Simulation summary

[r2SCAN+rVV10] Zn (single atom) / free-standing pristine 1L 1T-PtSe2 (remark: not checked against measurements): through-sheet diffusion barrier from the deepest site = 2.06 eV
[optB88-vdW//rev-vdW-DF2] the reaction PH* → H* + P* on Al-terminated θ-CuAl2(001) (remark: not checked against measurements): ΔEr (each adsorbed species calculated separately) = -0.42 eV
[B3LYP-D4/C-PCM] transition state in the aqueous oxidation of the Si-H bond of Si-H at a corner of a ten-atom cage cut from silicon and capped with H, as on a (111) face (a cluster model of silicon) by peracetic acid, 3 further explicit waters, etchant at 1 mol/L, one-step oxidation; at this point: Si-O forms, H-O forms, Si-H breaks, O-O breaks and 4 H transfers: Si–H distance to the leaving group = 1.592 Å, magnitude of the imaginary wavenumber = 780 cm^-1, length of the partially formed Si-O bond = 2.947 Å, angle between the incoming and leaving groups at the reaction center = 5 °
[rev-vdW-DF2] CN/Al3Ta(110) adlayer system with Al termination, surface cell area 1.4 nm² (remark: the surface itself rearranges; may be far too high, as forms that rebuild the surface were set aside): Φ at 7.2 adsorbates per nm² = 4.82 eV
[transition-state theory on optB88-vdW//r2SCAN+rVV10] a-Si3N4 with 4.3 NH2/nm² and 4.3 NH/nm², TiI4 adsorbed, surface cell area 1.16 nm², p = 10 Pa (remark: not checked against measurements; one patch of a glass that a learned potential made; the slab has a lower form): log10 of the equilibrium fractional coverage by the intact molecule at 250 °C, ignoring reactions = -2.2
[binary-encounter-Bethe (BEB) theory on Hartree-Fock orbitals with an ωB97M-V threshold] gaseous B2(OH)4, name: tetrahydroxydiboron (remark: not checked against measurements): electron-impact TICS at 100 eV = 9.77 Å², electron-impact TICS at 200 eV = 8.42 Å², electron-impact TICS at 500 eV = 5.28 Å², electron-impact TICS at 1000 eV = 3.29 Å²
[r2SCAN] amorphous oxide with a metal composition of In:Ga:Zn = 5:1:6, O atom (bonded to 4 Zn; 3.49 Å from the defect) at an O vacancy (charge +2; the missing O was bonded to 2 In and 2 Zn; nearest metals Zn at 2.0 Å, Zn at 2.4 Å, In at 2.4 Å, In at 2.7 Å and Zn at 3.0 Å) (remark: such values missed their lab check; a learned potential made the glass): C_Q(¹⁷O) = -3.53 MHz, quadrupole asymmetry parameter η = 0.48
[r2SCAN+rVV10] clean (101) surface of anatase TiO2, etch step *Ti + *OH + HF(g) → *Ti-F + H2O(g) (HF turning OH into H2O; once the site has reacted with 1 HF), 1.16 nm² surface cell: Bader charge of the reacting O atom at the transition state = -1.26 e, Bader charge of the reacting F atom at the transition state = -0.74 e, Bader charge of the reacting H atom at the transition state = 0.72 e